First-principles data

We ran DFT-HSE06 on monoclinic ordered Au2As0.5P2.5 (space group Cm) (remark: doubtful: it includes the strain energy of another functional's geometry) and found that its mixing energy relative to Au2P3 and Au2As3 in the C2/m structure is -6.022 meV atom⁻¹.